Ag2ZnSnTe4 (space group I-4), electrons
functional: HSE06+SOC
Seebeck coefficient at 900 K and a carrier concentration of 1e+18 cm⁻³: -424 μV/K
Seebeck coefficient at 900 K and a carrier concentration of 1e+19 cm⁻³: -321 μV/K
Seebeck coefficient at 900 K and a carrier concentration of 1e+20 cm⁻³: -171 μV/K
Seebeck coefficient at 900 K and a carrier concentration of 1e+21 cm⁻³: -69 μV/K